Computed values

Sn2SiGe3 (P3m1, #156), neutral missing Sn atom (V_Sn) (site 2 of 2), vs. pure elements, 24 atoms/cell / GGA-PBEsol / formation energy: 2.17 eV
Sb4SeTe5 (P1, #1), neutral missing Te atom (V_Te) (site 4 of 5), vs. pure elements, 30 atoms/cell / r²SCAN+D4 (remark: doubtful: it includes the strain energy of another functional's geometry) / formation energy: 1.33 eV
GeSi4 (R3m, #160), neutral missing Ge atom (V_Ge) (site 1 of 2), 30-atom supercell, Si-rich conditions / GGA-PBEsol / formation energy: 3.35 eV
Pb3ZrTi2O9 (P4mm, #99), neutral missing O atom (V_O) (site 4 of 6), vs. pure elements, 30 atoms/cell / SevenNet-0 (machine-learned potential) / formation energy: 4.55 eV
Mg2CdZnO4 (Cm), neutral Zn vacancy (site 1 of 2), 32-atom cell, from the pure elements / r²SCAN / formation energy: 5.15 eV
AgAl (P3m1, #156), neutral missing Ag atom (V_Ag) (site 3 of 4), 32-atom supercell, Ag-rich conditions / GGA-PBEsol / formation energy: 0.76 eV
2H-WSe2 (P63/mmc), neutral W vacancy, 24-atom cell, W-rich / optB88-vdW (remark: doubtful: it includes the strain energy of another functional's geometry) / formation energy: 4.38 eV
cubic CsO4Cl (F-43m, #216), neutral missing O atom (V_O), vs. pure elements, 24 atoms/cell / PBE+D3(BJ) (remark: doubtful: it includes the strain energy of another functional's geometry) / formation energy: 0.34 eV
LaScH4 (R-3m, #166), neutral missing Sc atom (V_Sc), vs. pure elements, 24 atoms/cell / DFT-LDA (remark: doubtful: it includes the strain energy of another functional's geometry) / formation energy: 3.76 eV
MgZn2O3 (P3m1, #156), neutral Mg-on-Zn antisite defect (Mg_Zn) (site 1 of 2), 24-atom supercell under +0.75% (0001) biaxial strain ({111} of the parent cubic lattice), pure-element chemical potentials / GGA-PBE / formation energy: -2.42 eV
CuPt-type Ga2AsSb, neutral Li interstitial defect (Li_i), vs. pure elements, 52 atoms/cell / GGA-PBE / formation energy: -0.22 eV
Ge5Si (Cm), neutral Ge-on-Si antisite, under +1.5% of biaxial strain in the (11-20) plane ({110} on the underlying cubic axes), 24-atom cell, Ge-rich / GGA-PBEsol / formation energy: 0.09 eV